When Ti<sub>3</sub>CuAl<sub>2</sub> (No. 10) is calculated with PBEsol, the volume is 15.1 Å³/atom.

We ran PBEsol on Hg<sub>2</sub>Mg<sub>3</sub>ZnS<sub>6</sub> (No. 8) and found that its shear modulus (Hill average) is 17.89 GPa, its Young's modulus (Hill average) is 48.86 GPa, its highest zone-centre vibration of the computed cell is 353.4 cm⁻¹, its energy of mixing from HgZn2S3 and HgMg2S3 in the R3m structure is 4.509 meV/atom, its Poisson's ratio (Hill average) is 0.366 and its longitudinal speed of sound in a polycrystal is 4.368 km/s.

When PbS2 (Pnnm) is calculated with PBEsol, the volume is 27.3 Å³/atom.

When RuCo<sub>3</sub> (No. 166) is calculated with r2SCAN (remark: without LO-TO splitting), the highest zone-center phonon frequency is 273 cm-1.